{"formula": "Ti6C5", "sg": "C2/m", "case": "(110)-oriented surface, 4.4 Å film", "xc": "vdW-DF3-opt1", "density of states within about 0.2 eV of the Fermi energy [states/eV per atom]": 0.796}
{"formula": "BaAl2Ge2", "sg": "I4/mmm", "case": "(101)-oriented surface, 16.1 Å film", "xc": "PBEsol", "density of states within about 0.2 eV of the Fermi energy [states/eV per atom]": 0.270}
{"formula": "VCoNi2Si5", "sg": "Imm2", "case": "(010)-oriented surface, 5.7 Å film", "xc": "TM", "density of states within about 0.2 eV of the Fermi energy [states/eV per atom]": 0.570}
{"formula": "NaCd4As3", "sg": "R-3m", "case": "(11-20)-oriented surface, 6.7 Å film", "xc": "r2SCAN", "density of states within about 0.2 eV of the Fermi energy [states/eV per atom]": 0.088}